NbN in P-6m2, dissolved Ta, rich limits set by the pure elements or spontaneous vacancies, ignoring other compounds by DFT (r2SCAN) (remark: this method missed its lab check) => equilibrium activation energy of diffusion by Nb vacancies, from its most stable site (Nb-rich) 6.84 eV, equilibrium activation energy of diffusion by Nb vacancies, from its most stable site (N-rich) 4.19 eV
columbium carbide in Fm-3m, Hf dissolved, rich limits set by the pure elements or spontaneous vacancies, ignoring other compounds by optB86b-vdW on r2SCAN geometries (remark: the same calculation in r2SCAN missed its lab check; this route is in doubt) => equilibrium activation energy of diffusion by Nb vacancies, from its most stable site (Nb-rich) 8.80 eV, equilibrium activation energy of diffusion by Nb vacancies, from its most stable site (C-rich) 8.68 eV